Q: What does r2SCAN+rVV10 give for monolayer GeSe in the SnS structure (at -2% biaxial strain, relaxed from a polar start) (remark: not checked against measurements)?
A: The theoretical band gap is 1.22 eV.

Task: estimate the r2SCAN ΔSCF on r2SCAN+rVV10 geometries result for a Cl atom (bonded to Hf; one of 4 alike) of intact adsorbed HfCl4 on α-quartz SiO2(0001) with 9.7 geminal silanols per nm² (coverage 0.70 per nm²) (remark: not checked against measurements).
Answer: core-level Cl 2p3/2 binding-energy shift (relative to Cl bonded to Hf in gaseous HfCl4) -1.94 eV, initial-state part of the Cl 2p3/2 shift (relative to Cl bonded to Hf in gaseous HfCl4) -1.21 eV and final-state (screening) part of the Cl 2p3/2 shift (relative to Cl bonded to Hf in gaseous HfCl4) -0.73 eV

Task: estimate the r2SCAN result for Ca and Si co-doped wurtzite AlN (25% and 25% of cation sites, respectively) (stress-free, one quasi-random Al24Ca12Si12N48 cell, single domain) (remark: the same calculation in r2SCAN+rVV10 missed its lab check).
Answer: piezoelectric constant d31 -2.7 pm/V and piezoelectric constant d15 -2.5 pm/V

Q: What does r2SCAN give for a Si vacancy near the interface of SiO2 on the polar faces of 4H-SiC (model 4) (3.8 Å into the 4H-SiC from interface 2, the C face, (000-1), of 4H-SiC against SiO2, at a site bonded to 4 C) (remark: one site in one model; the defect moves or rebonds away from this site; the same calculation in HSE06 missed its lab check)?
A: The transition level above valence band of 4H-SiC (+2/+1) is 0.86 eV, the transition level above valence band of 4H-SiC (+1/0) is 1.65 eV and the transition level above valence band of 4H-SiC (0/-1) is 1.19 eV.